Formula, Space group, Case, Method, Remark, "[ρ(B) − ρ(0)]/ρ(0) (orbital, B ⊥ J, mean of three axes, Bλ = 100 T nm) [%]", "[ρ(B) − ρ(0)]/ρ(0) (orbital, B ⊥ J, mean of three axes, Bλ = 1000 T nm) [%]", Orbital LMR at B × MFP = 100 T nm (mean of three axes) [%], Orbital LMR at B × MFP = 1000 T nm (mean of three axes) [%]
HfRh3, Pm-3m, r2SCAN structure, PBEsol + Boltzmann transport with a constant mean free path, not checked against measurements, 0.53, 20, 0.20, 4.0
D019 ZrNi3, "P63/mmc, #194", after r2SCAN structural relaxation, LAK + Boltzmann transport with a constant mean free path, not checked against measurements, 1.8, 57, 0.60, 13
Cs5Cd2Tl11, "Amm2, #38", "structure optimized with r2SCAN, axes chosen so that b > c > a", r2SCAN+SOC + Boltzmann transport with a constant mean free path, not checked against measurements, 5.5, 100, 2.4, 28
BaPb3-type YAl3, -, after r2SCAN structural relaxation, HSE06 + Boltzmann transport with a constant mean free path, not checked against measurements, 2.7, 66, 1.5, 36